CuAu-ordered Ga2PAs by DFT (PBEsol) (remark: doubtful: the k-mesh, or the interpolation on it, may be too coarse) => average electronic part of the relative permittivity 12.23
cubic LiNbRhTl (space group F-43m, no. 216) by EV93 (remark: doubtful) => average electronic part of the relative permittivity 27.76, long-wavelength index of refraction (isotropic average) 5.269
monoclinic Ba2SrHgO4 (space group P2/m, no. 10) by DFT (PBEsol) (remark: doubtful) => average electronic part of the relative permittivity 4.919, long-wavelength index of refraction (isotropic average) 2.218
tetragonal RbNaBa2P2 (space group P-4m2, no. 115) by DFT (PBEsol) (remark: doubtful) => average electronic part of the relative permittivity 6.672, long-wavelength index of refraction (isotropic average) 2.583
tetragonal CsNa2TaSe4 (space group I-42m, no. 121) by AK13 => average electronic part of the relative permittivity 3.461, long-wavelength index of refraction (isotropic average) 1.860, optical birefringence (extraordinary minus ordinary) 0.028
orthorhombic Y2ScAlN4 (space group Pmmm, no. 47) by EV93 (remark: doubtful) => average electronic part of the relative permittivity 10.20, long-wavelength index of refraction (isotropic average) 3.194
NaIrS2 (space group P-3m1) by DFT-LDA (remark: doubtful) => average electronic part of the relative permittivity 10.31, long-wavelength index of refraction (isotropic average) 3.212
trigonal Cs2LiRhF6 (space group P-3m1, no. 164) by EV93 => average electronic part of the relative permittivity 2.435, long-wavelength index of refraction (isotropic average) 1.560, optical birefringence (extraordinary minus ordinary) 0.023